Simulation summary

Q: What does r2SCAN meta-GGA give for LiPb2SbS4 in Imma?
A: The CIELAB lightness L* is 75, the color coordinate a* is -3, the CIELAB b* is 2 and the colour coordinate C* (CIELAB) is 4.

Task: estimate the r2SCAN meta-GGA result for Ni2PdTe2 in C2/c.
Answer: CIELAB lightness L* 78, color coordinate a* 4, CIELAB b* 8 and colour coordinate C* (CIELAB) 9

Task: estimate the r2SCAN meta-GGA result for Sr2RhInN in P4/mmm.
Answer: CIELAB lightness L* 82, color coordinate a* -2, CIELAB b* 10 and colour coordinate C* (CIELAB) 11

Q: What does r2SCAN meta-GGA give for Zr3Ni6Ga2 in Im-3m?
A: The CIELAB lightness L* is 83, the color coordinate a* is 2, the CIELAB b* is 6 and the colour coordinate C* (CIELAB) is 6.

Q: What does r2SCAN meta-GGA give for NbRh2Au in P4/mmm?
A: The CIELAB lightness L* is 84, the color coordinate a* is 0.00, the CIELAB b* is -1 and the colour coordinate C* (CIELAB) is 1.

Task: estimate the r2SCAN meta-GGA result for CaCu2Zn5 in Immm.
Answer: CIELAB lightness L* 93, color coordinate a* -2, CIELAB b* 7 and colour coordinate C* (CIELAB) 7

Task: estimate the r2SCAN meta-GGA result for SrRhPtSn2 in P4/nmm.
Answer: CIELAB lightness L* 82, color coordinate a* 3, CIELAB b* 10 and colour coordinate C* (CIELAB) 11

Task: estimate the r2SCAN+U result for Cu3MgNi4O12 in Im-3.
Answer: CIELAB lightness L* 62, color coordinate a* 9, CIELAB b* -6 and colour coordinate C* (CIELAB) 11